First-principles data

aqueous Ga-N scission with F⁻ as the etching species (Ga(NH2)2(NH3)-NHGa(NH2)2(NH3) cluster for GaN), 3 added explicit waters, c(etchant) = 1 mol/L, via initial addition of the new group to the metal
functional: PBE0-D3(BJ)/SMD//B3LYP-D4
remark: this method missed its lab check; includes the metal's uptake of water; the metal may hold too few waters; forms with a further bridge, which can be much lower, were left out
Gibbs energy of the reactant complex relative to the separated reactants (25 °C): -33.0 kJ/mol
Gibbs energy of the first transition state relative to the separated reactants (Ga-F forms, 25 °C): 17.7 kJ/mol
Gibbs energy of the intermediate relative to the separated reactants (with the bond whole and a new group other than water on the metal, 25 °C): 3.2 kJ/mol
Gibbs energy of the second transition state relative to the separated reactants (Ga-N breaks, 25 °C): 27.1 kJ/mol
Gibbs energy of the product complex relative to the separated reactants (25 °C): -10.0 kJ/mol

amorphous multicomponent oxide with In, Ga and Zn cations in a mole ratio of 1:4:1, Ga atom (bonded to 4 O; 3.12 Å from the defect) at an O vacancy holding one H (charge -1; as H on metal; the missing O was bonded to 1 In, 1 Ga and 1 Zn; nearest metals Ga at 1.5 Å, In at 1.8 Å, Zn at 2.3 Å, In at 3.4 Å and Ga at 3.6 Å)
functional: LAK on r2SCAN geometries
remark: such values missed their lab check; a learned potential made the glass; metals trap two of the electrons, and in HSE06 such forms are almost never as stable as charge +1
quadrupole coupling C_Q of ⁷¹Ga: -17.0 MHz

rutile SnO2, point defect S_O, charge +1, spin 1/2, about C2v symmetry, nucleus: O with 3 Sn at 2.07 to 2.08 Å, 2.9 Å from the atom with the most spin, mean of 4 alike
functional: HSE06
remark: this charge is never the stable one
principal ¹⁷O hyperfine value (smallest in size): 0.77 MHz
principal ¹⁷O hyperfine value (middle in size): 1.19 MHz
principal ¹⁷O hyperfine value (largest in size): -11.6 MHz
core-polarization part of the isotropic ¹⁷O hyperfine coupling: 3.19 MHz

monoclinic ZrO2, Y_Zr-F_O, charge -1, spin 1/2, on the O site with 3 Zr at a mean 2.09 Å, about C1 symmetry, nucleus: Zr with 7 O at 2.05 to 2.29 Å, 5.71 Å from the atom with the most spin
functional: HSE06
remark: not checked against measurements
quadrupole coupling eQVzz/h of ⁹¹Zr: -25.0 MHz
field-gradient asymmetry η: 0.20

a-Si3N4 (NH2 areal density = 4.3 nm⁻², NH areal density = 4.3 nm⁻²), etch step (*N)2Si(OH)2 + H2O(g) + H2O(g) → (*N)Si(OH)3 + *NH + H2O(g) (H2O breaking the Si-N back bond, with a second H2O as the proton's relay; once the site has reacted with 1 H2O), fourfold-coordinated Si, initially 1.65/1.66 Å from its O neighbors and 1.74/1.74 Å from its N neighbors, 1.74 Å bond dissociates, 1.16 nm² simulation cell
functional: HSE06-D3(BJ)//r2SCAN+rVV10
remark: r2SCAN+rVV10 missed its lab check on barriers; its edge-sharing tetrahedra may be unusually reactive; one patch of a glass that a learned potential made; one site of one small amorphous model; the surface is metastable, as it has a lower form
activation barrier (from the adsorbed state): 1.49 eV
transition-state energy (relative to the separated reactants): 0.35 eV
reverse barrier (from the adsorbed products): 0.91 eV

aqueous reaction Sc(OH)2(H2O)-OSi(OH)3 + H3PO4 (Sc–O cleavage, Sc silicate cluster model), 3 added explicit waters, c(etchant) = 1 mol/L, via initial addition of the new group to the metal
functional: r2SCAN-D4/SMD//B3LYP-D4
remark: this method missed its lab check; the metal has fewer neighbors than in many solids, so may react far more easily than its film; the metal may hold too few waters; ωB97M-V's barriers on metals are below measured ones; forms with a further bridge, which can be much lower, were left out
Gibbs energy barrier at 25 °C (largest rise from the reactants or any minimum reached first): 46.0 kJ/mol
log10 of the Eyring rate per bond in s⁻¹ (25 °C, 1 mol/L of etchant): 4.7

WC [P-6m2], Cr diffusion via vacancies, substitutional on the W site, paired with V_W
functional: r2SCAN
remark: not checked against measurements; activation energies built on it missed their lab check
migration barrier (within the (001) plane): 3.69 eV
upper bound on the migration barrier (in all three dimensions): 4.20 eV
top of the highest hop in which the guest moves (above the lowest guest-vacancy pair): 2.82 eV

a-In-Zn-O (cation ratio In:Zn = 2:1), O atom (bonded to 3 In and 1 Zn at 2.01 to 2.22 Å), melt-quench model no. 5, without defects
functional: r2SCAN with semicore states
remark: such values missed their lab check; a learned potential made the glass; the sign means little, as η is near 1
quadrupole coupling C_Q of ¹⁷O: -1.83 MHz

reaction [CH3][N]1[SiH2]2[N]([CH3])[C]12[CH3]* → cyclo[C(CH3)N(CH3)SiH2N(CH3)]* on Ni/Si-terminated NiSi(010) (axes b < a < c)
functional: optB88-vdW//rev-vdW-DF2
remark: not checked against measurements; a bond is so stretched that an adsorbate may be little more than its pieces
reaction energy (each species adsorbed separately): -0.27 eV

a-In-Ga-O (cation ratio In:Ga = 1:2), Ga atom (bonded to 4 O; to 5 O without the defect; 2.25 Å from the defect) at an O vacancy (charge +2; the missing O was bonded to 2 In and 2 Ga; nearest metals In at 2.0 Å, Ga at 2.3 Å, Ga at 2.4 Å, In at 2.5 Å and In at 3.5 Å)
functional: LAK on r2SCAN geometries
remark: such values missed their lab check; a learned potential made the glass
quadrupole coupling C_Q of ⁷¹Ga: -23.2 MHz

cubic Y2O3 [Ia-3], Al on Y's site next to Al on Y's site, charge -1, spin 1/2, on the Y site with 6 O at a mean 2.28 Å and the Y site with 6 O at a mean 2.28 Å, about C1 symmetry, nucleus: O with 1 Al at 1.86 Å and 3 Y at 2.37 to 2.40 Å, 2.4 Å from the atom with the most spin
functional: r2SCAN on HSE06 geometries
remark: in a test radical the isotropic part was over 25% off the all-electron value
isotropic ¹⁷O hyperfine coupling a: -21.3 MHz
axial ¹⁷O hyperfine coupling b (A∥ = a + 2b): -2.48 MHz

reaction of H3PO4 with AlCl2(H2O)–NH2 (model compound for AlN) that cleaves the Al–N linkage in aqueous solution, 3 added explicit waters, c(etchant) = 1 mol/L, via initial addition of the new group to the metal
functional: ωB97M-V/SMD//B3LYP-D4
remark: this method missed its lab check; the metal has fewer neighbors than in many solids, so may react far more easily than its film; the metal may hold too few waters; ωB97M-V's barriers on metals are below measured ones
gas-phase electronic part of the Gibbs energy barrier at 25 °C: 56.3 kJ/mol
continuum solvation part of the Gibbs energy barrier at 25 °C: 13.1 kJ/mol
zero-point part of the Gibbs energy barrier at 25 °C: -5.5 kJ/mol
thermal enthalpy part of the Gibbs energy barrier at 25 °C: -0.5 kJ/mol
entropic (-TΔS) part of the Gibbs energy barrier at 25 °C: 1.2 kJ/mol

the reaction SiHN(CH3)2* → N(CH3)2* + SiH* on Si/Ti-terminated Ti5Si3(0001)
functional: harmonic transition-state theory on rev-vdW-DF2
remark: this method missed its lab check on barriers; the program warned about an electronic state
log10 of the forward rate constant in s⁻¹ (200 °C): 3.5
log10 of the forward rate constant in s⁻¹ (300 °C): 5.3
log10 of the forward rate constant in s⁻¹ (400 °C): 6.6
log10 of the backward rate constant in s⁻¹ (300 °C, per site at unit coverages): 4.2

amorphous Ga-Zn oxide (Ga:Zn = 1:1), Zn atom (bonded to 4 O; 2.11 Å from the defect) at an O vacancy holding one H (charge +1; as H on metal; the missing O was bonded to 1 Ga and 3 Zn; nearest metals Zn at 2.0 Å, Zn at 2.0 Å, Ga at 2.1 Å, Zn at 2.1 Å and Ga at 3.2 Å)
functional: r2SCAN
remark: such values missed their lab check; a learned potential made the glass; the sign means little, as η is near 1
quadrupole coupling C_Q of ⁶⁷Zn: 22.9 MHz
field-gradient asymmetry η: 0.98

aqueous reaction of HF with Si(NH2)2(OH)–NHSiH3 (a molecular model of silicon nitride) to cleave the Si–N linkage, with 4 extra explicit water molecules and 1 M etchant, via an associative route
functional: r2SCAN-D4/SMD//B3LYP-D4
remark: this method missed its lab check; probably overstates the barrier, as another protonated group would leave first; ωB97M-V's Si-N barriers are far below those from measured etch rates
Gibbs energy barrier at 25 °C (largest rise from the reactants or any minimum reached first): 45.4 kJ/mol
log10 of the Eyring rate per bond in s⁻¹ (25 °C, 1 mol/L of etchant): 4.8

Re/Re(0001), single adatom at a B-type step
functional: transition-state theory on PBEsol with r2SCAN+rVV10's prefactor
remark: the same calculation in r2SCAN+rVV10 missed its lab check on barriers
rate per path of descending the step by a hop (25 °C): 5e-13 s⁻¹
rate per path of descending the step by a hop (100 °C): 4.8e-08 s⁻¹
rate per path of descending the step by a hop (250 °C): 0.023 s⁻¹
rate per path of descending the step by a hop (400 °C): 33 s⁻¹

clean 4H-SiC(11-20) surface, Si atom (in C4H12NSi; bonded to 2 C and N, and to C of the surface) of reacted SiMe3(NMe2) (split into C4H12NSi (on C and Si) and CH3 (on Si)), surface concentration Γ = 0.93 nm⁻²
functional: PBEsol ΔSCF on r2SCAN+rVV10 geometries
remark: its lab check passed, but had no case like this; other products may be lower
core-level Si 2p3/2 binding energy (from the vacuum level of the adsorbate-free surface, calibrated to one measured line): 106.76 eV
core-level Si 2p3/2 binding-energy shift (relative to the substrate's own line): 1.19 eV

Al3Ir [P63/mmc]
functional: RPBE on rescaled r2SCAN geometries
remark: not checked against measurements
bulk ballistic conductance per area at 300 K (along [10-10]): 0.255 ×10¹⁵ S/m²

wurtzite ZnO [P6_3mc], Vac_O-Ga_Zn, spin state with total moment 0 μB for defect charge +3 and 1 μB for defect charge +2, metastable form of the defect at charge +3
functional: r2SCAN
remark: one charge is never the lowest (negative U); the pair isn't bound at some charges; such barriers missed their lab check, and real ones can be far lower
classical capture barrier from the configuration-coordinate curves (hole capture at charge +2): 0.20 eV

F at the Σ3 (112)[1-10] symmetric tilt grain boundary in fcc Al, 1.28 solute atoms per nm²
functional: r2SCAN
remark: this method missed its lab check
segregation energy from its most stable site in bulk Al (negative if bound) (most stable site): -0.53 eV

gas-phase protolysis of SiH2(N(CH3)2)(NH2) with NH3 to SiH(N(CH3)2)(NH2)2 + H2
functional: transition-state theory with Eckart tunneling on PBE0-D3(BJ)//ωB97X-D3(BJ)
remark: the same calculation in ωB97M-V missed its lab check on rates
log10 of the rate constant in cm³ molecule⁻¹ s⁻¹ (100 °C, high-pressure limit): -30.8
log10 of the rate constant in cm³ molecule⁻¹ s⁻¹ (200 °C, high-pressure limit): -27.5
log10 of the rate constant in cm³ molecule⁻¹ s⁻¹ (300 °C, high-pressure limit): -25.2
log10 of the rate constant in cm³ molecule⁻¹ s⁻¹ (400 °C, high-pressure limit): -23.6

second transition state of water attack on the SiGe model cluster Si(GeH3)(OH)2-GeH3 in aqueous solution (Si–Ge cleavage pathway), 6 further explicit waters, in pure water, associative path; at this point: Si-Ge breaks and H transfer
functional: B3LYP-D4/C-PCM
Si-Ge distance (bond to the leaving group): 2.793 Å
magnitude of the imaginary frequency: 74 cm-1

intermediate of the gas-phase ligand exchange MoCp2Cl2 + SiH3N(CH3)2 → Mo(N(CH3)2)Cp2Cl + SiH3Cl, singlet spin state, no reacting bonds other than Si–N (old) and Mo–N (new)
functional: PBE0-D3(BJ)//ωB97X-D3(BJ)
remark: not checked against measurements
enthalpy at 298 K relative to the separated reactants: 76.9 kJ/mol

anatase TiO2(001), initially bare, in which S has replaced 0.8 O nm⁻², surface unit cell of 1.28 nm²
functional: r2SCAN+rVV10
remark: the starting surface has a lower form
number of broken back bonds in the cell: 0